r²SCAN predicts that extra O atom at an interstitial site near the amorphous HfO2/amorphous InGa3Zn2O8 interface (0.1 Å into the amorphous HfO2 from interface 2, bonded to 1 In + 2 O at charge +2, bonded to 2 Ga + 1 In + 1 Zn at charge -2) (remark: one site in one model; the glass itself may hold the carrier; the defect moves or rebonds away from this site; its depth differs with its charge; the same calculation in HSE06 missed its lab check) has an Et − Ev (+1/0), a-InGa3Zn2O8 of 0.11 eV. HISS gives defect complex of an oxygen vacancy and an added nitrogen atom near the a-Al2O3/a-InGa3Zn2O8 heterointerface (0.7 Å into the amorphous Al2O3 from interface 1) (remark: one site in one model; includes a wider rearrangement of the stack; an unsure charge correction; the same calculation in HSE06 missed its lab check) an Et − Ev (+4/+1), a-InGa3Zn2O8 of 2.01 eV.